DFT results

compound & space group & method & result \\
\hline
GaCrS$_{3}$ & C2/c & DFT (r2SCAN) & hole mass (at 2° from [101]) 1.1 m_e; hole mass (along b) 3.1 m_e; hole mass (at 22° from c) 8.9 m_e \\
TmAu$_{4}$ & I4/m & DFT (r2SCAN) & colour CIELAB (L*) 82; colour CIELAB (a*) -1; colour CIELAB (b*) 4; colour CIELAB (C*) 4 \\
TlIn$_{2}$PuI$_{6}$ & R3 & r2SCAN+U & electrons per atom (filled shells, Tl 6s) 2.0; band centre from the valence band top (filled shells, Tl 6s) -4.61 eV; electrons per atom (filled shells, Tl 6p) 0.9; electrons per atom (filled shells, In 5s) 2.0; band centre from the valence band top (filled shells, In 5s) -2.73 eV; electrons per atom (filled shells, In 5p) 0.9 \\
CoW(PO$_{4}$)$_{2}$ & P2$_{1}$/m & r2SCAN+U & electron mass (along b) 1.1 m_e; electron mass (along a) 8.5 m_e \\
Gd$_{2}$Pd$_{2}$O$_{5}$ & P4$_{2}$/m & r2SCAN shifted to the HSE06 gap & onset of direct absorption at 1 per μm 3.20 eV; theoretical onset above band gap 0.25 eV; onset of direct absorption at 10 per μm 3.53 eV; direct absorption at 589 nm 0.00 per μm; efficiency of an ideal solar cell 0.5 μm thick by direct absorption 2.6 % \\
Na4MnNp3Se8 & R-3m & r2SCAN+rVV10 & states at Fermi level with spin-orbit coupling 0.17 per eV per atom \\
RbCuPu$_{2}$S$_{4}$ & Cmcm & DFT (r2SCAN) & field gradient Vzz (Rb) -2.07 ×10²¹ V/m²; field gradient's asymmetry (Rb) 0.18; quadrupole coupling size (Rb) 6.69 MHz; highest NQR line (Rb) 3.36 MHz; field gradient Vzz (Cu) -1.95 ×10²¹ V/m²; field gradient's asymmetry (Cu) 0.63 \\
Ba$_{3}$CeInS$_{6}$ & R$\bar{3}$c & r2SCAN+rVV10 & formation energy -2.13 eV/atom \\
BiFeO3 & C2/c & r2SCAN+U shifted to the HSE06 gap & onset of direct absorption at 1 per μm 3.49 eV; theoretical onset above band gap 0.13 eV; onset of direct absorption at 10 per μm 3.66 eV; direct absorption at 589 nm 0.00 per μm; efficiency of an ideal solar cell 0.5 μm thick by direct absorption 1.3 % \\
Li$_{2}$ScPuTe$_{4}$ & P2/m & r2SCAN+rVV10 & electrons per atom (filled shells, Sc 3d) 1.6; band centre from the valence band top (filled shells, Sc 3d) -2.39 eV; electrons per atom (filled shells, Pu 6d) 2.2; electrons per atom (filled shells, Pu 5f) 5.4; band centre from the valence band top (filled shells, Pu 5f) -0.86 eV; electrons per atom (filled shells, Te 5s) 1.7 \\
MgOsF$_{6}$ & R$\bar{3}$ & r2SCAN shifted to the HSE06 gap & theoretical onset above band gap 0.12 eV; onset of direct absorption at 10 per μm 6.75 eV; direct absorption at 589 nm 0.00 per μm; efficiency of an ideal solar cell 0.5 μm thick by direct absorption 4.8 % \\
BaV2(P2O7)2 & C2/c & r2SCAN+U & shear modulus 46.7 GPa; Young's modulus 111 GPa; Poisson ratio 0.19; density 3.68 g/cm³; hydrostatic bulk modulus 56.7 GPa; universal anisotropy index 0.87 \\
V4Rh5Pt4 & I4/m & DFT (r2SCAN) & resistivity times mean free path along worst axis 18.4 ×10⁻¹⁶ Ω m²; spin polarisation of current -5 % \\
V$_{6}$FeRh & Cmmm & DFT (r2SCAN) & mean Bader charge (V) 0.46 e; mean Bader charge (Fe) -0.95 e; mean Bader charge (Rh) -1.78 e \\
Rh$_{5}$In$_{2}$As & Pbam & DFT (r2SCAN) & reflectance (450 nm) 53 %; reflectance (550 nm) 60 %; reflectance (633 nm) 64 %; reflectance (650 nm) 64 % \\
Ag3Sn2Si3P6 & I-43m & DFT (r2SCAN) & electron density of states mass 0.98 m_e; effective density of conduction states at 300 K 2.4e+19 per cm³; distance to the next conduction band 0.09 eV; hole mass 0.72 m_e; hole density of states mass 5.6 m_e; effective density of valence states at 300 K 3.3e+20 per cm³ \\
NdIr$_{2}$Ge$_{2}$ & P4/nmm & DFT (r2SCAN) & formation energy -0.85 eV/atom \\
Ba$_{2}$CrNbO$_{6}$ & Fm$\bar{3}$m & r2SCAN+U & energy above hull 0.0 meV/atom; density 6.54 g/cm³ \\
Y$_{4}$Pt$_{3}$Cu & Pm & DFT (r2SCAN) & permittivity at 633 nm (ε1) -2.0; permittivity at 633 nm (ε2) 12 \\
NH$_{4}$AgMoSe$_{4}$ & P1 & r2SCAN+rVV10 & electrons per atom (filled shells, H 1s) 0.4; band centre from the valence band top (filled shells, H 1s) -9.69 eV; electrons per atom (filled shells, Se 4p) 4.5; band centre from the valence band top (filled shells, Se 4p) -2.42 eV \\
Sb$_{2}$(SO$_{4}$)$_{3}$ (antimony trisulfate) & P2$_{1}$/c & hybrid DFT (HSE06) & theoretical band gap 5.58 eV \\
Ca$_{4}$AgAu$_{5}$ & P4/mmm & DFT (r2SCAN) & resistivity times mean free path along worst axis 19.3 ×10⁻¹⁶ Ω m² \\
La2Zn3GaGe4 & P-4m2 & DFT (r2SCAN) & states at the Fermi level 0.30 per eV per atom \\
Sc4ZnSnN2 & P-6m2 & DFT (r2SCAN) & reflectance (450 nm) 38 %; reflectance (550 nm) 46 %; reflectance (633 nm) 55 %; reflectance (650 nm) 55 % \\